First-principles data

The reaction Hf(OtBu)4 → C16H35HfO4* + H* (by C-H scission; Hf(OtBu)4 = tetrakis(tert-butoxo)hafnium) at a full inhibitor layer of butanal (bound by butanal → C4H7O* + ½ H2; 3.8 per nm²), less one molecule per cell, on bare Ru(0001) slab (surface cell area 1.57 nm²) was studied in r²SCAN+rVV10, where its Bader net atomic charge of the reacting Ru at the saddle point equals 0.06 e, its Bader net atomic charge of the reacting C at the saddle point equals -0.17 e and its Bader net atomic charge of the reacting H at the saddle point equals -0.01 e.